Computed values

CuAl2PN4 (I-42m)
functional: r2SCANh
theoretical lowest direct bandgap: 3.84 eV
volumetric mass density: 4.29 g/cm^3
formation energy with respect to competing phases: -51 meV atom⁻¹

NaPdZn (Amm2)
functional: DFT-r2SCAN
volume per atom: 21.6 Å³/atom

monoclinic Zn₂GeN₂ (Cm)
functional: DFT-r2SCAN
E_f: -0.22 eV/atom

P2S7 (P21/c)
functional: DFT-HSE06
theoretical bandgap: 2.96 eV